First-principles data

According to HSE06, N on O's site next to a vacancy of O in MgO in Fm-3m (charge +2, spin 1/2, about C2 symmetry, nucleus: Mg with 5 O at 2.03 to 2.11 Å and 1 N at 2.19 Å, 2.19 Å from the atom with the most spin, mean of 2 alike) (remark: the isotropic part lacks core polarization) has a ²⁵Mg HFC principal component Aii (smallest in magnitude) of -2.37 MHz, an intermediate-magnitude principal value of the ²⁵Mg hyperfine tensor of -2.38 MHz and a largest-magnitude ²⁵Mg A-tensor eigenvalue of -8.04 MHz.
At the HISS level, a phosphorus-for-nitrogen substitution neighboring the gallium self-interstitial (P_N–Gaᵢ) in wurtzite gallium nitride (total spin moment of 0 μB in the +3 charge state and 1 μB in the +2 charge state, with a metastable structure in the +2 charge state) (remark: one charge is never the lowest (negative U); such barriers missed their lab check, and real ones can be far lower) shows an Eb (Marcus), electron capture, q = +3 of 0.14 eV, a ΔEb for hole capture, q = +2 (classical, from potential energy curves along the configuration coordinate) of 1.17 eV and a Marcus-theory energy barrier to hole capture, initial charge +2 of 1.19 eV.
At the ωB97M-V//ωB97X-D3(BJ) level, the gas-phase protolysis Al(CH3)2Cl + H2O2 → Al(CH3)(OOH)Cl + CH4 shows an Eckart tunneling correction factor for the highest transition state at 100 °C of 1, an Eckart tunneling correction factor for the highest transition state at 200 °C of 1, an Eckart tunneling correction factor for the highest transition state at 300 °C of 1 and an Eckart tunneling correction factor for the highest transition state at 400 °C of 1.
According to r²SCAN+rVV10, the reaction Hf-O + NH3 → Hf-NH2 + H-O of one molecule with one Hf-O bond in amorphous Hf2Si2O5N2 (at one 2.24 Å bond picked for a low transition state, with the attacked Hf bonded to 6 O, and the leaving O to 1 Si and 2 Hf at angles of 98° and 142° to the bond) (remark: not checked against measurements; a learned potential made the glass; other bonds change too; the search is unsure in glasses with a metal; includes a lasting rearrangement of the glass) has a pre-reactive complex energy relative to the separated reactants (free molecule and empty glass) of -0.66 eV.
According to LAK with a full core hole on r²SCAN geometries, an O atom (neighbours Ga at 1.93 Å (which has 4 O), In at 2.04 Å (4 O), In at 2.20 Å (5 O), In at 2.50 Å (5 O); 2.03 Å from the defect) at an O vacancy (charge +2; the missing O was bonded to 1 In, 1 Ga and 1 Zn; nearest metals Ga at 2.1 Å, Zn at 2.1 Å, In at 2.2 Å, Ga at 3.1 Å and Ga at 3.3 Å) in In-Ga-Zn oxide (amorphous, 3:2:1 metal atomic ratio) (remark: such values missed their lab check; a learned potential made the glass) has an O K-edge XAS onset shift vs. the same atom in the defect-free structure of 0.55 eV and a defect-induced shift of the same atom's O K-edge absorption centroid of 0.35 eV.
According to HISS, interstitial oxygen near the interface of an Al₂O₃ layer on As-terminated In₀.₅Ga₀.₅As(001) (0.4 Å into the In0.5Ga0.5As from interface 1, the upper As-terminated (001) face of In0.5Ga0.5As against Al2O3, bonded to 3 Al at charge 0, bonded to 3 Al at charge -2, Fermi level at the VBM of In0.5Ga0.5As, against O2 molecules) (remark: one site in one model; the defect moves or rebonds away from this site; its depth differs with its charge; not checked against measurements) has an E^f (q = -1) of -3.90 eV and an E^f (q = -2) of -3.14 eV.
According to HSE06 ΔSCF on r²SCAN+rVV10 geometries, a C atom (in C4H10GaO3; bonded to 2 H, C and Ga; one of 2 alike) of the adsorbed product of the step O-GaEt2* + O3 → O-GaEt(CH2CH2-OOOH)* (earlier: GaEt3 binds at O-H and loses Et as C2H6) on silanol-terminated SiO₂ (α-cristobalite, (101) face) with 4.9 single ≡Si–OH sites per nm² (areal coverage of 0.61 per square nanometer) (remark: not checked against measurements; the product may have lower forms) has a C 1s chemical shift relative to C bonded to 2 H, C and Ga in gas-phase Ga(C2H5)3 of -0.08 eV.
At the RPBE//rev-vdW-DF2 level, CO* → C* + O* at the Ni/Si-terminated NiSi(111) surface covered beforehand by 8.6 CO per square nanometre (in-plane cell area 1.16 nm²) (remark: the surface itself rearranges; the layer rearranges into a higher form than its reference, and a lower one may exist; the barrier may be far too high, as the path may not begin at the reactant's lowest pose) shows a reverse barrier height, Eb,rev, from products at infinite separation on the surface of 2.53 eV.
At the PBEsol on r²SCAN geometries level, a cadmium-for-nitrogen substitution (Cd_N) in tantalum nitride in P6̄m2 (rich limits from the elemental reference phases or the onset of spontaneous vacancy formation, neglecting secondary compound phases) (remark: not checked against measurements; a structure wasn't relaxed in its final electronic state; may not be converged with the cell's size) shows a dissolution energy of Cd from bulk Cd (Ta-rich) of 10.90 eV and a dissolution energy of Cd from bulk Cd (N-rich) of 13.56 eV.
According to PBEsol with a finer k-mesh on r²SCAN+rVV10 geometries, a shorted capacitor of tetragonal (P4mm) PbTiO3 (001) between Ag(001) electrodes (16 cation planes thick, ending in TiO2 below and PbO above, fcc Ag strained to fit the film, abrupt single-domain model, polarized toward the top interface) (remark: the same calculation in HSE06 missed its lab check; the electrode is strained by up to 5.0%; sensitive to the k-mesh; a band edge is near the Fermi level in r2SCAN+rVV10, so carriers may spill into the film) has an electron barrier height for polarization directed away from the interface of 1.08 eV, an electron SBH at the interface on the head side of the polarization vector of 0.15 eV, a p-type Schottky barrier with polarisation pointing away from the interface of 0.57 eV and a p-type SBH (polarization into the interface) of 1.50 eV.
At the r²SCAN level, the bound P–vacancy pair, with the vacancy on the C site, in tantalum carbide in Fm3̄m (P coordinated by 6 Ta) shows a minimum P-Ta distance of 2.42 Å and an off-centre distance of phosphorus from the closest ideal carbon site (vacated) of 0.00 Å.
According to RPBE//rev-vdW-DF2, the reaction SiH2I* → SiH2* + I* on Si-terminated ZrSi2(021) (axes c < a < b) (remark: a pose with a barely broken bond is lower) has an intrinsic activation energy of the surface step, from the adsorbed reactant of 0.46 eV.
At the HSE06 on r²SCAN+rVV10 geometries level, Mg/Hf co-substituted AlN in the layered hexagonal phase, kept flat, with cation-site fractions of 16.7% and 16.7%, respectively (pinned to the wurtzite polymorph's (0001) surface mesh, biaxial in-plane strain of -3%, cation disorder from a single Al₃₂Mg₈Hf₈N₄₈ SQS) (remark: not checked against measurements) shows a valence-band edge referenced to that of the wurtzite film, with anion-site alignment of 0.77 eV and a conduction band offset (this phase's CBM minus the wurtzite film's, aligned on the anions) of -0.26 eV.
At the HSE06 level, a manganese-for-aluminum substitution (Mn_Al) in wurtzite aluminum nitride in P6₃mc (total magnetic moment 2 μB for q = +2 and 3 μB for q = +1) shows a configuration coordinate displacement ΔQ for the +2/+1 transition of 1.10 amu^½ Å and a largest shift in atomic position between the relaxed +2 and +1 charge states of 0.14 Å.
At the HSE06 ΔSCF on r²SCAN geometries level, a gallium-for-aluminum substitution neighboring a silicon-for-aluminum substitution (Ga_Al–Si_Al) in α-alumina in R3̄c (charge +1, atom: O with 1 Si at 1.75 Å, 2 Al at 1.90 to 2.00 Å and 1 Ga at 2.18 Å, 1.8 Å from the defect) (remark: such values missed their lab check) shows an O 1s BE shift vs. pristine crystal of 0.69 eV.
At the DD-PBE0 on HSE06 geometries level, a titanium-for-hafnium substitution (Ti_Hf) in hafnium silicate in I4₁/amd (charge -1, spin 1/2, about D2d symmetry, nucleus: Ti with 8 O at 2.12 to 2.27 Å, part of the defect and with the most spin) (remark: transition-metal guests' couplings missed their lab check; much of the isotropic part may be the PAW potential's error; the orbital term is left out, and may be large) shows an isotropic part of the ⁴⁷Ti hyperfine tensor of 46.5 MHz.
According to binary-encounter-Bethe (BEB) theory on Hartree-Fock orbitals with an ωB97M-V threshold, gaseous AlH2I (name: dihydridoiodoaluminium) (remark: this method missed its lab check) has a peak electron-impact total ionization cross section (TICS) of 9.31 Å².
According to rev-vdW-DF2, the reaction Rh(CH2CHCH2)(CO)* → Rh(CH2CHCH2)* + CO* on Si-terminated MnP-type RhSi(011) (axes b < a < c) precovered with 6.3 Cl per nm² (in-plane cell area 1.58 nm²) (remark: this method missed its lab check on clean surfaces' barriers; the barrier may be far too high, as the path may not begin at the reactant's lowest pose) has an intrinsic activation energy of the surface step, from the adsorbed reactant of 1.00 eV and a reverse barrier height, Eb,rev, from products at infinite separation on the surface of 1.12 eV.
At the r²SCAN+rVV10//rev-vdW-DF2 level, CH₃OH on Rh(111) with 1.3 hfac nm⁻² preadsorbed (1.57 nm² cell, hfac: hexafluoroacetylacetonate) (remark: the same calculation in rev-vdW-DF2 missed its lab check on clean surfaces; the slab's lower magnetic state isn't used) shows a binding energy to the surface (negative if bound) of -1.34 eV.
According to HISS, O-vacancy defect in an a-Sn-Zn-O film composition of Sn:Zn = 1:1 (atomic) (site mean) (remark: a learned potential made the glass; leaves out levels buried in the valence band, so may be too shallow; some of its traps are shallow in r2SCAN, and may ionise in a larger cell) has a filled KS defect level vs. CBM, q = 0 of -1.83 eV.
At the PBEsol ΔSCF on r²SCAN+rVV10 geometries level, a surface O atom (bonded to 2 Ga, and to Si of the adsorbate; 0.1 Å above the adsorbate-free surface's top heavy atom) beside reacted SiCl4 (split into Cl2Si (on O) and 2 × Cl (on Ga)) on clean β-Ga₂O₃(010) slab (areal coverage of 0.73 per square nanometer) (remark: its lab check passed, but had no case like this; the surface is metastable, as it has a lower form; other products may be lower) shows an O 1s binding energy (referenced to the vacuum level of the adsorbate-free surface, calibrated to one measured line) of 537.93 eV and an O 1s core-level shift with respect to the substrate line of 1.50 eV.
At the HISS level, O interstitial in amorphous In-Ga-Zn-O (In:Ga:Zn = 1:4:1) (site hosting a peroxo group at defect charge 0, one O having Ga and In neighbors at 1.94 and 2.22 Å respectively, its partner two Ga at 1.93 and 2.27 Å) (remark: a learned potential made the glass; not checked against measurements, and a related check on crystals missed; a single hole may be bound too weakly; one site in one model; a lower form of another sort isn't counted) shows a (0/−) CTL below the CBM of 2.10 eV, a (−/2−) CTL below the CBM of 2.36 eV, a (0/−) CTL above the VBM of 1.92 eV and a (−/2−) CTL above the VBM of 1.66 eV.
At the ωB97X-D3(BJ) level, the gas-phase ligand exchange In(CH3)3 + SiCl(CH3)3 → In(CH3)2Cl + Si(CH3)4 shows an entropy of activation at 298 K and 1 bar (singlet pathway, from separated reactants) of -198.3 J/(mol K) and a vibrational zero-point component of Δ‡H on the singlet PES referenced to the separated reactants of 9.0 kJ/mol.
At the r²SCAN+rVV10 level, an unsupported 8-cation-layer (101) slab cleaved from ferroelectric o-Hf₀.₅Zr₀.₅O₂ (Pca21) (P ∥ c, alt. Hf/Zr planes, O swapped for 2 F on both sides, 3× per side per 37 Å²) (remark: not checked against measurements; includes the effect of the field from its faces' net charge; the bare film is only metastable; it may have no barrier to the lower form; only metastable) shows a reaction energy relative to the bare film per O replaced by 2 F, consuming HF and releasing H₂O (negative if favorable) of -2.338 eV.
At the r²SCAN+rVV10//rev-vdW-DF2 level, the reaction IrCp(CO)2* → IrCp(CO)* + CO* on Ir(111) (remark: the same calculation in rev-vdW-DF2 missed its lab check; an adsorbate's ring lies on the surface, and has nearly left its metal) shows an intrinsic activation energy of the surface step, from the adsorbed reactant of 0.30 eV.
At the r²SCAN level, an In atom (bonded to 6 O at 2.14 to 2.46 Å) in non-crystalline In-Ga oxide of metal composition In:Ga = 2:1 (undefected host, quenched structure no. 6) (remark: such values missed their lab check, which had only other elements; a learned potential made the glass) shows a C_Q(¹¹⁵In) of -180 MHz and an asymmetry ηQ of the quadrupole coupling tensor of 0.50.
At the r²SCAN+rVV10 level, a short-circuited Ru(0001)/wurtzite AlN(0001)/Ru(0001) capacitor (8 cation planes thick, hcp Ru strained to fit the film, abrupt single-domain model, with 2/3 N added for each outermost cation at its top interface, polarized away from the top interface, planes counted from the interface that the polarization points away from) (remark: not checked against measurements) shows an out-of-plane polar cation–anion displacement in cation layer 7 of 0.61 Å and an out-of-plane polar cation–anion displacement in cation layer 8 of 0.65 Å.
At the r²SCAN level, an O atom (bonded to 2 In and 1 Zn; to 3 In and 1 Zn without the defect; 2.09 Å from the defect) at an O vacancy (charge +2; the missing O was bonded to 3 In and 1 Zn; nearest metals Zn at 2.1 Å, In at 2.2 Å, In at 2.4 Å, In at 2.6 Å and In at 3.5 Å) in In-Ga-Zn oxide (amorphous, 2:1:3 metal atomic ratio) (remark: such values missed their lab check; a learned potential made the glass; includes a lasting rearrangement of the glass) shows a C_Q(¹⁷O) of 5.93 MHz and an asymmetry ηQ of the quadrupole coupling tensor of 0.15.
According to rev-vdW-DF2//r²SCAN+rVV10, the etch step (*Ge)(*GeF)GeF2 + H(g) → (*Ge)GeHF2 + *GeF• (H• breaking the Ge-Ge chain bond; once the site has reacted with 1 F2) on mono-F-terminated Ge(110), one F per top-layer Ge (surface area of 1.36 nm² per cell) (remark: not checked against measurements) has an E(product) − E(separated reactants) of -1.60 eV and a reaction energy ΔE = E(product) − E(separated reactants), most favorable site found of -1.76 eV.
At the PBE0-D3(BJ)/SMD//B3LYP-D4 level, H₃O⁺-assisted cleavage of the Ga–N bond by HF in water for the GaF₂(H₂O)-NHGa(OH)₂(H₂O) cluster model of GaN (3 extra explicit H2O, [preassociated etchant] = 1 M, via initial coordination of the entering group to the metal) (remark: this method missed its lab check; the change with temperature is unreliable; the metal has fewer neighbors than in many solids, so may react far more easily than its film; the metal may hold too few waters; ωB97M-V's barriers on metals are below measured ones; forms with a further bridge, which can be much lower, were left out) shows a log10 of the pseudo-first-order Eyring rate constant per bond in s⁻¹ at 80 °C and 1 mol/L preassociated etchant of 3.0.
At the r²SCAN + transition-state theory with a kT/h prefactor level, Si_2O≡Si dangling bond near the Si(001)/HfO₂ interface (0.4 Å into the Si from interface 1, the upper (001) face of Si against HfO2, total charge 0, reaction: Si-H + H′2 → Si-H′ + HH′) (remark: one path at one site in one model; the products have a lower arrangement; the same calculation in HSE06 missed its lab check) shows a log10 of the ZPE-corrected reverse rate constant in s⁻¹ at 125 °C of -10.6 and a log10 of the ZPE-corrected reverse rate constant in s⁻¹ at 400 °C of -0.7.
According to HSE06 on r²SCAN geometries, an In atom (bonded to 5 O; to 6 O without the defect; 2.12 Å from the defect) at an O vacancy (charge 0; the missing O was bonded to 4 In; nearest metals In at 1.4 Å, In at 2.1 Å, In at 2.2 Å, In at 2.5 Å and In at 3.8 Å) in In-Ga-Zn oxide (amorphous, 10:1:1 metal atomic ratio) (remark: such values missed their lab check, which had only other elements; a learned potential made the glass; it may ionize in a larger cell; the sign means little, as η is near 1) has a C_Q(¹¹⁵In) of -157 MHz.